r²SCAN predicts that Zr4Cr (I4/m) has a log-log slope of magnetic moment versus volume of 1.61 and an incompressibility K of 83.9 GPa.
r²SCAN predicts that MnAu6Al2 (C2/m) has a log-log slope of magnetic moment versus volume of 0.38 and an incompressibility K of 130 GPa.
r²SCAN predicts that hexagonal Pt3Ti2Zr3 (P63/mcm) has a log-log slope of magnetic moment versus volume of 3.28 and an incompressibility K of 162 GPa.
r²SCAN predicts that Ba3AgSb2O9 (P-3m1) has a log-log slope of magnetic moment versus volume of 0.04 and an incompressibility K of 131 GPa.
r²SCAN predicts that L21 AlCrCo2 has a log-log slope of magnetic moment versus volume of 0.43 and an incompressibility K of 215 GPa.
r²SCAN gives triclinic In3Eu8 (P-1) a log-log slope of magnetic moment versus volume of 0.03 and an incompressibility K of 23.3 GPa.
r²SCAN gives hexagonal Cu9Mn3Dy2P7 (P-6) (remark: 4f moments left out) a log-log slope of magnetic moment versus volume of 0.44 and an incompressibility K of 119 GPa.
r²SCAN predicts that tetragonal Pt2NbTi (P4/mmm) has a log-log slope of magnetic moment versus volume of 0.85 and an incompressibility K of 228 GPa.
r²SCAN predicts that Mn2ZnN (C2/m) has a log-log slope of magnetic moment versus volume of 0.79 and an incompressibility K of 102 GPa.
r2SCAN+U predicts that Cr3O4 (I41/amd) has a log-log slope of magnetic moment versus volume of 0.17 and an incompressibility K of 154 GPa.
r2SCAN+U gives triclinic Cr3NiP6Te2O24 (P1) a log-log slope of magnetic moment versus volume of 0.05 and an incompressibility K of 57.1 GPa.
r²SCAN predicts that hexagonal Co12Y2Si7 (P-6) has a log-log slope of magnetic moment versus volume of 5.07 and an incompressibility K of 179 GPa.
r²SCAN gives hexagonal In2AgLa6 (P-62m) a log-log slope of magnetic moment versus volume of 2.53 and an incompressibility K of 34.7 GPa.
r²SCAN gives Hf2NiAl3 (R-3m) a log-log slope of magnetic moment versus volume of 1.28 and an incompressibility K of 140 GPa.
r²SCAN gives tetragonal PdCuSr2O4 (P4/mmm) a log-log slope of magnetic moment versus volume of 0.29 and an incompressibility K of 115 GPa.
r²SCAN gives tetragonal Au3PtPd12 (P4/mmm) a log-log slope of magnetic moment versus volume of 2.23 and an incompressibility K of 180 GPa.